Computed values

gas-phase reaction BCl(OiPr)2 → B(OiPr)2 + Cl by a collision-limit estimate on ωB97M-V//PBE0-D3(BJ) (remark: not checked against measurements) => log10 of the upper limit to the high-pressure-limit rate constant (s⁻¹) at 200 °C -40.5, log10 of the upper limit to the high-pressure-limit rate constant (s⁻¹) at 300 °C -30.4, log10 of the upper limit to the high-pressure-limit rate constant (s⁻¹) at 400 °C -23.3
the gas-phase reaction TiCl3(NMe2) → TiCl3 + NMe2 by a collision-limit estimate on ωB97M(2)//PBE0-D3(BJ) (remark: not checked against measurements) => log10 of the upper limit to the high-pressure-limit rate constant (s⁻¹) at 200 °C -15.7, log10 of the upper limit to the high-pressure-limit rate constant (s⁻¹) at 300 °C -9.7, log10 of the upper limit to the high-pressure-limit rate constant (s⁻¹) at 400 °C -5.4
the gas-phase reaction [ZnH(NEt2)]2 → 2 ZnH(NEt2) by a collision-limit estimate on ωB97M-V//PBE0-D3(BJ) (remark: not checked against measurements; unsure, as CCSD(T) disagrees) => log10 of the upper limit to the high-pressure-limit rate constant (s⁻¹) at 200 °C 5.0, log10 of the upper limit to the high-pressure-limit rate constant (s⁻¹) at 300 °C 7.5, log10 of the upper limit to the high-pressure-limit rate constant (s⁻¹) at 400 °C 9.1
the gas-phase reaction Fe(CO)4(NH3) → Fe(CO)3(NH3) + CO by a collision-limit estimate on ωB97M-V//PBE0-D3(BJ) (remark: not checked against measurements; unsure, as CCSD(T) disagrees; a ground state's spin is unsure) => log10 of the upper limit to the high-pressure-limit rate constant (s⁻¹) at 200 °C 9.1, log10 of the upper limit to the high-pressure-limit rate constant (s⁻¹) at 300 °C 10.8, log10 of the upper limit to the high-pressure-limit rate constant (s⁻¹) at 400 °C 12.1